1. barium vanadium nitride (Ba4VN4) (P-1), temperature: 600, bands: hse06, doping: 19: Boltzmann transport at a constant relaxation time (r²SCAN's bands fitted to HSE06's, with spin-orbit coupling) Seebeck coefficient with 10¹⁹ holes per cm³ at 600 K from the bands alone 336 μV/K, conductivity mass with 10¹⁹ holes per cm³ at 600 K 1.40 mₑ, complexity factor with 10¹⁹ holes per cm³ at 600 K 1.4, peak power factor with holes at 600 K for 10 fs 15.6 μW/(cm K²), peak power factor with holes at 600 K for 10 fs along the best axis 35.2 μW/(cm K²), ratio of the best axis's peak power factor with holes at 600 K to the worst axis's at that doping 16.0
2. barium zinc antimonide (Ba2ZnSb2) (Ibam), temperature: 600, bands: hse06, doping: 19: Boltzmann transport at a constant relaxation time (r²SCAN's bands fitted to HSE06's, with spin-orbit coupling) Seebeck coefficient with 10¹⁹ holes per cm³ at 600 K from the bands alone 358 μV/K, conductivity mass with 10¹⁹ holes per cm³ at 600 K 0.54 mₑ, complexity factor with 10¹⁹ holes per cm³ at 600 K 1.8, peak power factor with holes at 600 K for 10 fs 17.5 μW/(cm K²), peak power factor with holes at 600 K for 10 fs along the best axis 39.9 μW/(cm K²), ratio of the best axis's peak power factor with holes at 600 K to the worst axis's at that doping 14.6
3. lanthanum magnesium nickel oxide (La2MgNiO6) (R-3), temperature: 600, bands: hse06, doping: 19: Boltzmann transport at a constant relaxation time (r²SCAN's bands fitted to HSE06's, with spin-orbit coupling) Seebeck coefficient with 10¹⁹ holes per cm³ at 600 K from the bands alone 529 μV/K, conductivity mass with 10¹⁹ holes per cm³ at 600 K 2.61 mₑ, complexity factor with 10¹⁹ holes per cm³ at 600 K 1.3, peak power factor with holes at 600 K for 10 fs 30.9 μW/(cm K²), peak power factor with holes at 600 K for 10 fs along the best axis 41.3 μW/(cm K²), ratio of the best axis's peak power factor with holes at 600 K to the worst axis's at that doping 1.6
4. BiSb3Te6 (R3m), temperature: 600, bands: hse06, doping: 19: Boltzmann transport at a constant relaxation time (r²SCAN's bands fitted to HSE06's, with spin-orbit coupling) Seebeck coefficient with 10¹⁹ holes per cm³ at 600 K from the bands alone 172 μV/K, conductivity mass with 10¹⁹ holes per cm³ at 600 K 0.11 mₑ, complexity factor with 10¹⁹ holes per cm³ at 600 K 11.6, peak power factor with holes at 600 K for 10 fs 38.4 μW/(cm K²), peak power factor with holes at 600 K for 10 fs along the best axis 44.6 μW/(cm K²), ratio of the best axis's peak power factor with holes at 600 K to the worst axis's at that doping 1.7
5. As2TeSe2 (C2/m), temperature: 600, bands: hse06, doping: 19: Boltzmann transport at a constant relaxation time (r²SCAN's bands fitted to HSE06's, with spin-orbit coupling) Seebeck coefficient with 10¹⁹ holes per cm³ at 600 K from the bands alone 431 μV/K, conductivity mass with 10¹⁹ holes per cm³ at 600 K 0.85 mₑ, complexity factor with 10¹⁹ holes per cm³ at 600 K 2.2, peak power factor with holes at 600 K for 10 fs 23.9 μW/(cm K²), peak power factor with holes at 600 K for 10 fs along the best axis 27.7 μW/(cm K²), ratio of the best axis's peak power factor with holes at 600 K to the worst axis's at that doping 1.8